Simulation summary

compound & symmetry & method & bulk modulus [GPa] \\
\hline
Mg$_{8}$Te$_{7}$O & No. 156 & PBEsol & 40 \\
Ta5Pd & Cmmm & PBEsol & 213 \\
Mn$_{2}$GaSi & No. 123 & PET-OMat-S (machine-learned potential) & 146 \\
Hf$_{2}$CoPtGe$_{2}$ & No. 156 & MACE-MPA-0 (machine-learned potential) & 147 \\
In$_{3}$PSb$_{2}$ & No. 156 & PET-MAD-S 1.6 (machine-learned potential) & 48 \\
OsGaOCl$_{4}$ & No. 12 & rVV10 & 40 \\
AlTlSb$_{2}$ & No. 122 & PBEsol & 44 \\
WPd$_{2}$ & No. 71 & PBEsol & 271 \\
AgBa₂N & R3m, #160 & PBEsol & 34 \\
LiCaAs & No. 187 & LDA & 49 \\
FeRu$_{2}$In & No. 166 & MACE-MPA-0 (machine-learned potential) & 186 \\
TiMnAu$_{4}$ & No. 12 & PBEsol & 160 \\
TaWMo$_{2}$C$_{4}$ & No. 156 & PET-OMat-S (machine-learned potential) & 336 \\
dimanganese nitride & No. 194 & PET-OMat-S (machine-learned potential) & 348 \\
TiAgAl2 & P-6m2 & LDA & 124 \\
SrFeCoP$_{2}$ & No. 119 & MACE-MPA-0 (machine-learned potential) & 92 \\
TaVCN & No. 44 & PBEsol & 325 \\
Be$_{2}$SnGeP$_{4}$ & No. 82 & PBEsol & 83 \\
Rh2PtCuAl4 & R-3m & HSE06 & 190 \\
Hf$_{2}$Zr$_{3}$Ga & No. 123 & PBEsol & 107 \\
Ba$_{3}$S$_{2}$Se & No. 164 & r2SCAN & 43 \\
BaSr$_{3}$Ca$_{4}$Sb$_{4}$ & No. 38 & PBEsol & 34 \\
WVCSi & No. 25 & PET-MAD-S 1.6 (machine-learned potential) & 220 \\
Au$_{5}$In & No. 187 & PBEsol & 142 \\
ZrTi2MoGe2 & P4mm & PET-OMat-S (machine-learned potential) & 138 \\
YRuIn$_{5}$ & No. 123 & PET-MAD-S 1.6 (machine-learned potential) & 71 \\
FrAuS & No. 63 & PBEsol & 14 \\
Au4Mg3In5 & P-43m & HSE06 & 70 \\
Sn3Si7 & R3m & GFN1-xTB (tight binding) & 66 \\
sodium metaborate & No. 9 & MACE-MPA-0 (machine-learned potential) & 44 \\
SrPb3Te4 & Cmmm & PBEsol & 42 \\
BCuPt₂ & Imma, #74 & PET-MAD-S 1.6 (machine-learned potential) & 167 \\